Compound & Symmetry & System & Theory & Plasma energy of the free electrons [eV] \\
\hline
hexagonal HgTi$_{3}$N$_{2}$ & P6$_{3}$/mmc, #194 & - & r2SCAN, from the optical spectrum & 2.46 \\
tetragonal Ga$_{8}$Se & I4/mmm, #139 & - & r2SCAN, from the optical spectrum & 7.66 \\
Ti2NbSn & Fm-3m & wavelength: 633, thickness: 10 & PBEsol, from the optical spectrum & 3.77 \\
monoclinic Ba$_{2}$Ag$_{3}$In & Cm, #8 & - & r2SCAN, from the optical spectrum & 2.39 \\
TiTaN & P4/nmm & - & r2SCAN, from the optical spectrum & 3.75 \\
hexagonal Zr$_{5}$Sn$_{3}$Si & P6$_{3}$/mcm, #193 & - & r2SCAN+rVV10, from the optical spectrum & 2.85 \\
cubic MgPd$_{2}$Si & Fm$\bar{3}$m, #225 & - & r2SCAN, from the optical spectrum & 7.49 \\
L21 Co$_{2}$HfAl & - & - & r2SCAN, from the optical spectrum & 4.00 \\